First-principles data

## gaseous Sc(NH2), name: amidoscandium
binary-encounter-Bethe (BEB) theory on Hartree-Fock orbitals with an ωB97M-V threshold results
remark: not checked against measurements; its ionization threshold is unsure; Hartree-Fock's electronic state may differ from DFT's
Maxwellian-averaged ionization rate coefficient at an electron temperature of 2 eV: 2.3e-15 m³/s
Maxwellian-averaged ionization rate coefficient at an electron temperature of 3 eV: 8.8e-15 m³/s
Maxwellian-averaged ionization rate coefficient at an electron temperature of 5 eV: 3e-14 m³/s
Maxwellian-averaged ionization rate coefficient at an electron temperature of 10 eV: 9e-14 m³/s

## gaseous MoF4, name: molybdenum tetrafluoride
binary-encounter-Bethe (BEB) theory on Hartree-Fock orbitals with an ωB97M-V threshold results
remark: not checked against measurements; Hartree-Fock's electronic state may differ from DFT's
Maxwellian-averaged ionization rate coefficient at an electron temperature of 2 eV: 6e-17 m³/s
Maxwellian-averaged ionization rate coefficient at an electron temperature of 3 eV: 5.2e-16 m³/s
Maxwellian-averaged ionization rate coefficient at an electron temperature of 5 eV: 4.2e-15 m³/s
Maxwellian-averaged ionization rate coefficient at an electron temperature of 10 eV: 3e-14 m³/s

## gaseous SiCl2I2, name: dichlorodiiodosilane
binary-encounter-Bethe (BEB) theory on Hartree-Fock orbitals with an ωB97M-V threshold results
remark: not checked against measurements
Maxwellian-averaged ionization rate coefficient at an electron temperature of 2 eV: 5.7e-16 m³/s
Maxwellian-averaged ionization rate coefficient at an electron temperature of 3 eV: 4.7e-15 m³/s
Maxwellian-averaged ionization rate coefficient at an electron temperature of 5 eV: 3e-14 m³/s
Maxwellian-averaged ionization rate coefficient at an electron temperature of 10 eV: 1.4e-13 m³/s

## gaseous InMe(OtBu), name: (tert-butoxo)(methyl)indium
binary-encounter-Bethe (BEB) theory on Hartree-Fock orbitals with an ωB97M-V threshold results
remark: not checked against measurements
Maxwellian-averaged ionization rate coefficient at an electron temperature of 2 eV: 6.4e-16 m³/s
Maxwellian-averaged ionization rate coefficient at an electron temperature of 3 eV: 4.2e-15 m³/s
Maxwellian-averaged ionization rate coefficient at an electron temperature of 5 eV: 2.5e-14 m³/s
Maxwellian-averaged ionization rate coefficient at an electron temperature of 10 eV: 1.3e-13 m³/s

## gaseous MnCl(CO)4, name: tetracarbonylchloromanganese
binary-encounter-Bethe (BEB) theory on Hartree-Fock orbitals with an ωB97M-V threshold results
remark: not checked against measurements; its ionization threshold is unsure; Hartree-Fock's electronic state may differ from DFT's
Maxwellian-averaged ionization rate coefficient at an electron temperature of 2 eV: 2.9e-16 m³/s
Maxwellian-averaged ionization rate coefficient at an electron temperature of 3 eV: 2.2e-15 m³/s
Maxwellian-averaged ionization rate coefficient at an electron temperature of 5 eV: 1.5e-14 m³/s
Maxwellian-averaged ionization rate coefficient at an electron temperature of 10 eV: 8.6e-14 m³/s

## gaseous SnMe3(OSiH3), name: trimethyl(siloxo)tin
binary-encounter-Bethe (BEB) theory on Hartree-Fock orbitals with an ωB97M-V threshold results
remark: not checked against measurements
Maxwellian-averaged ionization rate coefficient at an electron temperature of 2 eV: 3.2e-16 m³/s
Maxwellian-averaged ionization rate coefficient at an electron temperature of 3 eV: 2.9e-15 m³/s
Maxwellian-averaged ionization rate coefficient at an electron temperature of 5 eV: 2.1e-14 m³/s
Maxwellian-averaged ionization rate coefficient at an electron temperature of 10 eV: 1.2e-13 m³/s

## gaseous TaO, name: tantalum monoxide
binary-encounter-Bethe (BEB) theory on Hartree-Fock orbitals with an ωB97M-V threshold results
remark: not checked against measurements; Hartree-Fock's electronic state may differ from DFT's
Maxwellian-averaged ionization rate coefficient at an electron temperature of 2 eV: 6.4e-16 m³/s
Maxwellian-averaged ionization rate coefficient at an electron temperature of 3 eV: 3.5e-15 m³/s
Maxwellian-averaged ionization rate coefficient at an electron temperature of 5 eV: 1.6e-14 m³/s
Maxwellian-averaged ionization rate coefficient at an electron temperature of 10 eV: 6.2e-14 m³/s

## gaseous WO(OH)2, name: dihydroxooxotungsten
binary-encounter-Bethe (BEB) theory on Hartree-Fock orbitals with an ωB97M-V threshold results
remark: not checked against measurements; Hartree-Fock's electronic state may differ from DFT's
Maxwellian-averaged ionization rate coefficient at an electron temperature of 2 eV: 4.1e-16 m³/s
Maxwellian-averaged ionization rate coefficient at an electron temperature of 3 eV: 2.4e-15 m³/s
Maxwellian-averaged ionization rate coefficient at an electron temperature of 5 eV: 1.3e-14 m³/s
Maxwellian-averaged ionization rate coefficient at an electron temperature of 10 eV: 6.2e-14 m³/s

## gaseous Ta(SiMe3)Cl4, name: tetrachloro(trimethylsilyl)tantalum
binary-encounter-Bethe (BEB) theory on Hartree-Fock orbitals with an ωB97M-V threshold results
remark: not checked against measurements; Hartree-Fock's electronic state may differ from DFT's
Maxwellian-averaged ionization rate coefficient at an electron temperature of 2 eV: 5e-16 m³/s
Maxwellian-averaged ionization rate coefficient at an electron temperature of 3 eV: 4.5e-15 m³/s
Maxwellian-averaged ionization rate coefficient at an electron temperature of 5 eV: 3.3e-14 m³/s
Maxwellian-averaged ionization rate coefficient at an electron temperature of 10 eV: 1.8e-13 m³/s

## gaseous TaF5(CO), name: carbonylpentafluorotantalum
binary-encounter-Bethe (BEB) theory on Hartree-Fock orbitals with an ωB97M-V threshold results
remark: not checked against measurements; its ionization threshold is unsure; Hartree-Fock's electronic state may differ from DFT's
Maxwellian-averaged ionization rate coefficient at an electron temperature of 2 eV: 1.3e-17 m³/s
Maxwellian-averaged ionization rate coefficient at an electron temperature of 3 eV: 2.6e-16 m³/s
Maxwellian-averaged ionization rate coefficient at an electron temperature of 5 eV: 3.7e-15 m³/s
Maxwellian-averaged ionization rate coefficient at an electron temperature of 10 eV: 3.5e-14 m³/s

## gaseous Cu(allyl)2, name: bis(allyl)copper
binary-encounter-Bethe (BEB) theory on Hartree-Fock orbitals with an ωB97M-V threshold results
remark: not checked against measurements; its ionization threshold is unsure; Hartree-Fock's electronic state may differ from DFT's
Maxwellian-averaged ionization rate coefficient at an electron temperature of 2 eV: 1.2e-15 m³/s
Maxwellian-averaged ionization rate coefficient at an electron temperature of 3 eV: 6.1e-15 m³/s
Maxwellian-averaged ionization rate coefficient at an electron temperature of 5 eV: 2.9e-14 m³/s
Maxwellian-averaged ionization rate coefficient at an electron temperature of 10 eV: 1.3e-13 m³/s

## gaseous PtF4, name: platinum tetrafluoride
binary-encounter-Bethe (BEB) theory on Hartree-Fock orbitals with an ωB97M-V threshold results
remark: not checked against measurements; Hartree-Fock's electronic state may differ from DFT's
Maxwellian-averaged ionization rate coefficient at an electron temperature of 2 eV: 1e-17 m³/s
Maxwellian-averaged ionization rate coefficient at an electron temperature of 3 eV: 2e-16 m³/s
Maxwellian-averaged ionization rate coefficient at an electron temperature of 5 eV: 2.7e-15 m³/s
Maxwellian-averaged ionization rate coefficient at an electron temperature of 10 eV: 2.6e-14 m³/s